DFT results

formula, system, theory, remark, result
an S vacancy with added O near the interface of amorphous HfO2 on monolayer WS2, 1.5 Å into the monolayer WS2 from interface 1, r2SCAN+rVV10, one site in one model; not checked against measurements, "reaction energy for passivation exchanging atoms with gas-phase O2, Fermi level at mid-gap of monolayer WS2, exothermic negative -4.60 eV; passivation reaction energy (negative if exothermic) from H2O, releasing H2 (Fermi level at mid-gap of monolayer WS2) -2.12 eV"
a Si dangling bond (backed by three O) with added O near the interface of nitrided SiO2 on Si(001), 5.9 Å into the amorphous SiO2 from interface 1, HSE06, "one site in one model; the site was built around H, so may be tight; a lower structure may be missing; the passivant also bonds to other atoms; not checked against measurements", "passivation energy relative to O2 molecules (negative if exothermic) with the Fermi level at Si midgap -3.59 eV; defect passivation reaction energy from H2O evolving H2, exothermic negative, E_F at midgap of Si -0.98 eV"
V_N–O complex near the Si3N4/polar Al0.25Ga0.75N interface, "1.2 Å into a-Si3N4 from interface 1, where Si3N4 meets the metal-polar (0001) face of Al0.25Ga0.75N", HISS, one site in one model; not checked against measurements, "ΔE_rxn for passivation at E_F = (E_C + E_V)/2 of Al0.25Ga0.75N (molecular O2 reservoir, negative = exothermic) -6.53 eV; passivation reaction energy (negative if exothermic) from H2O, releasing H2 (Fermi level at mid-gap of Al0.25Ga0.75N) -3.77 eV"
V_N–O complex near the Si3N4/polar GaN interface, "3.9 Å inside GaN from interface 1, Si3N4/GaN on the (0001) Ga face", HISS, one site in one model; not checked against measurements, "ΔE_rxn for passivation at E_F = (E_C + E_V)/2 of GaN (molecular O2 reservoir, negative = exothermic) -5.56 eV; passivation reaction energy (negative if exothermic) from H2O, releasing H2 (Fermi level at mid-gap of GaN) -2.80 eV"
Si dangling bond (backed by two Si and one O) with added O near the interface of HfO2/SiO2 on Si(001), "0.6 Å below the upper SiO2/Si(001) interface (interface 1), in the Si", r2SCAN, "one site in one model; the site was built around H, so may be tight; a lower structure may be missing; the passivant also bonds to other atoms; the defect moves or rebonds away from this site; not checked against measurements", "passivation energy relative to O2 molecules (negative if exothermic) with the Fermi level at Si midgap -3.91 eV; defect passivation reaction energy from H2O evolving H2, exothermic negative, E_F at midgap of Si -1.43 eV"
Si dangling bond (backed by three Si) with added O near the interface of SiO2 on Si0.75Ge0.25(001) strained to Si, 0.8 angstroms inside the Si0.75Ge0.25 from interface 2, r2SCAN, "one site in one model; the site was built around H, so may be tight; a lower structure may be missing; the passivant also bonds to other atoms; not checked against measurements", "ΔE_rxn for passivation at E_F = (E_C + E_V)/2 of Si0.75Ge0.25 (molecular O2 reservoir, negative = exothermic) -3.29 eV; passivation reaction energy (negative if exothermic) from H2O, releasing H2 (Fermi level at mid-gap of Si0.75Ge0.25) -0.81 eV"